Calculated properties

[harmonic transition-state theory on r²SCAN+rVV10//rev-vdW-DF2] dissociation of adsorbed C2H2 into 2 adsorbed CH on Rh(111) at a C precoverage of 4.0 nm⁻², supercell area of 1.01 nm² (remark: the same calculation in rev-vdW-DF2 missed its lab check on clean surfaces' barriers; the barrier may be far too high, as the top wasn't joined to the reactant; any barrier to entering the layer is left out; no saddle, as the path falls straight to the products; the slab's lower magnetic state isn't used): common logarithm of the reaction probability per surface collision from the gas phase at 300 °C, layer blocking not included = 0.0
[harmonic transition-state theory on rev-vdW-DF2] reaction MoCp(CO)2(NO)* → MoCp(CO)2* + NO* on Mo(110) precovered with 1.1 (Cp) per nm², supercell area of 1.75 nm² (remark: this method missed its lab check on clean surfaces' barriers; only an estimate, as no saddle converged; may be too fast, as any rise to the separated fragments isn't counted): common logarithm of the reaction probability per surface collision from the gas phase at 300 °C, layer blocking not included = 0.0